Formula & Symmetry & System & Theory & Remark & Result \\
\hline
Ti3VWC5 & R3m, No. 160 & B_C (site 4 of 5), 1/20 substitution & r²SCAN & - & DOS within ~0.4 eV of EF 0.329 states/eV per atom \\
YCoSn & Pnma & Pt substituting for Co, 1 in 8 & r²SCAN & - & DOS within ~0.4 eV of EF 0.551 states/eV per atom; degree of spin polarisation around EF -32.61 %; cell spin magnetic moment 9.994 μ_B; largest local magnetic moment (spin contribution) 1.739 μ_B \\
TiCu2Al & Fm-3m, No. 225 & Na_Cu, 1/16 substitution & DFT-LDA & - & DOS within ~0.4 eV of EF 0.497 states/eV per atom \\
MAX-phase Mo2GaC & - & Hf_Mo, 1/16 substitution & HSEsol & - & DOS within ~0.4 eV of EF 0.449 states/eV per atom \\
SnGe11 & Cm, No. 8 & Sb_Sn, 1/4 substitution & r²SCAN & - & DOS within ~0.4 eV of EF 0.145 states/eV per atom \\
KV3Sb5 & P6/mmm & - & TM & - & DOS within ~0.4 eV of EF 0.602 states/eV per atom \\
BaLa3Mg10Si6 & I4mm, No. 107 & - & r²SCAN & - & DOS within ~0.4 eV of EF 0.376 states/eV per atom; La2Mg5Si3–Ba2Mg5Si3 mixing energy (P4mm endmembers as reference) 21.56 meV atom⁻¹ \\
Ti3Co4Cu & R-3m, No. 166 & Fe_Co (next to 6 Co, 3 Cu and 5 Ti), 1/16 substitution & r²SCAN & - & DOS within ~0.4 eV of EF 0.676 states/eV per atom \\
Pd2ZrSi2 & I4/mmm, No. 139 & - & TPSS & - & DOS within ~0.4 eV of EF 0.505 states/eV per atom \\
Mg3RhZn8 & R3m, No. 160 & Sn_Zn (site 3 of 4), 12.5% Sn substitution & optB86b-vdW & doubtful & DOS within ~0.4 eV of EF 0.306 states/eV per atom \\
TaW3S7Se & Cm, No. 8 & W_i (q = 0), 24-atom simulation cell & r2SCAN+D3(BJ) & doubtful: the average over energy may be far from the value at the Fermi level itself, and can even change the other way & DOS within ~0.4 eV of EF 0.168 states/eV per atom \\
NiAs-type aluminum phosphide & P6_3/mmc, No. 194 & Ge_Al, 1/36 substitution & r2SCAN+D3(BJ) & doubtful & DOS within ~0.4 eV of EF 0.168 states/eV per atom \\
Pd3In & Pm-3m, No. 221 & Be_Pd, 1/24 substitution & SCAN+rVV10 & - & DOS within ~0.4 eV of EF 0.563 states/eV per atom \\
Y3CTe & Cmcm, No. 63 & - & rev-vdW-DF2 & - & DOS within ~0.4 eV of EF 0.774 states/eV per atom \\
uranium oxytelluride & P4/nmm, No. 129 & S_O, 1/8 substitution & r²SCAN & doubtful: the cells may be in different spin or electronic states, so their differences needn't come from the stated change & DOS within ~0.4 eV of EF 0.527 states/eV per atom; degree of spin polarisation around EF 89.09 % \\
Ca2Pt3CuAs4 & C222 & - & HISS & - & DOS within ~0.4 eV of EF 0.266 states/eV per atom \\